Crystal & Space group & Method & Result \\
\hline
monoclinic C₃₆H₄₂Cr & C2, No. 5 & r²SCAN+rVV10 & E_VBM − E_VBM(opposite spin) 0.19 eV; CBM offset between the two spin channels 0.02 eV \\
monoclinic Ga₂MgBa₃ & P2₁/c, No. 14 & r2SCAN meta-GGA & Ba 5d PDOS at EF (states/eV/Ba atom) 0.60; Ga 4s PDOS at EF (states/eV/Ga atom) 0.019; Ga 4p PDOS at EF (states/eV/Ga atom) 0.70 \\
tetragonal Ga₆ZrY & P4/mmm, No. 123 & r2SCAN meta-GGA & reflectance at a wavelength of 450 nm 67 %; reflectance at a wavelength of 550 nm 62 %; reflectance at a wavelength of 633 nm 63 %; reflectance at a wavelength of 650 nm 62 % \\
orthorhombic NiTeSe & Pmn2₁, No. 31 & r2SCAN meta-GGA & Ni 3d PDOS at EF (states/eV/Ni atom) 0.12; Te 5s PDOS at EF (states/eV/Te atom) 0.004; Te 5p PDOS at EF (states/eV/Te atom) 0.046; Se 4p PDOS at EF (states/eV/Se atom) 0.038 \\